Simulation summary

Compound	Space group	System	Theory	Remark	Result
C26H8Br2F14N2O4	P-1	under 2 GPa	r²SCAN+D3(BJ)	doubtful: two programs disagree under rVV10	mean electron effective mass 2.17 electron masses
ZnWN2	P63/mmc	-	PBEsol	-	lowest optical phonon at the zone centre (negative if imaginary) 49.76 cm⁻¹
Ti3Nb3Pb2	R32	-	revTPSS	doubtful	volume 18.4 Å³ per atom
TiCr2Co9	P4/mmm	-	HSE06	-	density of states within about 0.4 eV of the Fermi level 0.560 states/eV per atom
Ba2LaCoO6	Fm-3m	(001) plane strained biaxially by -1%	vdW-DF2	-	net magnetic moment 0.20 μB per atom
VTi5C6	C2/m	+0.75% biaxial strain in the (100) plane	PBEsol	-	density of states within about 0.4 eV of the Fermi level 0.262 states/eV per atom; energy relative to the unstrained cell 1.890 meV/atom; mean in-plane stress, positive in tension 4.303 GPa
Ni2MoS2Se4	P3m1	-	vdW-DF-cx	-	density of states within about 0.2 eV of the Fermi level 0.458 states/eV per atom
Ru2CuNiAl4	P4mm	-	r2SCAN	-	bulk modulus 180 GPa